Task: estimate the DFT-r2SCAN result for Ca2Si3O8 in P2_1/c.
Answer: theoretical smallest direct gap 5.34 eV

Q: What does r2SCAN+rVV10 give for Mg2Cd3TeSe4 in I-4m2?
A: The enthalpy of formation is -0.92 eV atom⁻¹.